CaBPF10 [P-62m] / PBE (remark: doubtful) / hole mass (harmonic mean over directions) 4.015 m_e